Computed values

Formula & Case & Functional & Mean Ru-Ta bond length between added atoms and substrate [Å] \\
\hline
Ta-covered hcp Ru(10-10), coverage of one Ta atom per surface cell & cut with its top layer 0.78 Å above the next, 92 Å² surface cell & r²SCAN & 2.49 \\